Calculations on ordered Ba₀.₅Sr₀.₅TiO₃ [Fm3̄m] with HSE06 (remark: doubtful: it includes the strain energy of another functional's geometry) yield an energy of mixing ΔE_mix (reference states: SrTiO₃ and BaTiO₃, both in space group I4/mcm) of 7.769 meV per atom.